Simulation summary

Compound, Symmetry, Method, Result
La4Bi2N2Se, C2/m, r2SCAN+rVV10, "lightness (L*) 62; CIELAB a* (+ red, − green) 1; CIELAB b* (+ yellow, − blue) -4; C*_ab 4"
AgCu2Br6, C2/c, r2SCAN+U+rVV10, ΔH_f -0.31 eV per atom
Tl2Hf(BO3)2, R-3m, r2SCAN with spin–orbit coupling, SOC-induced valence-band spin splitting 0.00 meV; spin-splitting parameter α of the valence band 0.00 eV Å; conduction band spin-splitting energy 0.00 meV; conduction-band spin-splitting coefficient α 0.00 eV Å
Ag5In2F12, C2/m, r2SCAN shifted to the HSE06 gap, "index of refraction at 589 nm along a principal axis tilted 10° from a 1.68; n (E ∥ b, λ = 589 nm) 2.07; RI at 589 nm (40° from the c axis) 2.31"